formula, space group, method, result
Rb2PbI2F2, "I4/mmm, tetragonal", r2SCAN+rVV10, nearest neighbours (Pb–F) 2.45 Å; nearest neighbours (Pb–I) 3.20 Å; nearest neighbours (Rb–F) 3.21 Å
Np2CmO6, "C2, monoclinic", r2SCAN+U, nearest neighbours (Np–O) 2.06 Å; nearest neighbours (Cm–O) 2.35 Å
La2MgCBi, P4/mmm, r2SCAN+rVV10, nearest neighbours (Mg–C) 2.22 Å; nearest neighbours (La–C) 2.66 Å; nearest neighbours (La–Bi) 3.47 Å
CaLaPt4, "F-43m, cubic", DFT (r2SCAN), nearest neighbours (Pt–Pt) 2.73 Å; nearest neighbours (Ca–Pt) 3.21 Å; nearest neighbours (La–Pt) 3.21 Å
TiMoAuAl, Pmmm, DFT (r2SCAN), nearest neighbours (Au–Al) 2.67 Å; nearest neighbours (Ti–Mo) 2.67 Å
Sc4Pt3Ga, "R-3m, rhombohedral", DFT (r2SCAN), nearest neighbours (Sc–Pt) 2.77 Å; nearest neighbours (Sc–Ga) 2.88 Å
Y3Ni2, R-3, DFT (r2SCAN), nearest neighbours (Ni–Ni) 2.48 Å; nearest neighbours (Y–Ni) 2.78 Å
Ca2Ni2In, "Cmmm, orthorhombic", DFT (r2SCAN), nearest neighbours (Ni–Ni) 2.33 Å; nearest neighbours (Ni–In) 2.70 Å; nearest neighbours (Ca–Ni) 2.96 Å
Co3Al, Fm-3m, DFT (r2SCAN), nearest neighbours (Co–Al) 2.45 Å; nearest neighbours (Co–Co) 2.45 Å
Ra2CdOsO6, "Fm-3m, cubic", DFT (r2SCAN), nearest neighbours (Os–O) 1.93 Å; nearest neighbours (Cd–O) 2.28 Å; nearest neighbours (Ra–O) 2.98 Å
RhPtGaAl, "P4mm, tetragonal", DFT (r2SCAN), nearest neighbours (Rh–Ga) 2.61 Å; nearest neighbours (Rh–Al) 2.62 Å; nearest neighbours (Pt–Al) 2.64 Å
YPt2GeSi, "P4/nmm, tetragonal", DFT (r2SCAN), nearest neighbours (Pt–Si) 2.34 Å; nearest neighbours (Pt–Ge) 2.53 Å; nearest neighbours (Y–Pt) 3.19 Å